PBEsol run on Li-Hf codoped zincblende GaN with 4.17% and 8.33% of the cations replaced, respectively, stress-free, one quasi-random Ga42Hf4Li2N48 cell (remark: not checked against measurements) finished: a = 4.538 Å
LDA run on polar orthorhombic (Pca21) Hf0.5Zr0.5O2 with La on 6.25% of the cation sites and H on 3.12% of the anion sites, stress-free, one quasi-random Hf15Zr15La2O62H2 cell (remark: not checked against measurements) finished: a = 5.219 Å, unit-cell parameter b = 5.027 Å, lattice parameter c = 5.050 Å
LDA run on Zn-Zr codoped zincblende Al0.75Sc0.25N with 4.17% and 4.17% of the cations replaced, respectively, stress-free, one quasi-random Al32Sc12Zr2Zn2N48 cell (remark: not checked against measurements) finished: a = 4.489 Å
r²SCAN run on polar o-ZrO2 co-doped on the cation sublattice with Ba (6.25%) and Ta (12.5%), stress-free, one quasi-random Zr26Ta4Ba2O64 cell (remark: not checked against measurements) finished: a = 5.326 Å, unit-cell parameter b = 5.112 Å, lattice parameter c = 5.121 Å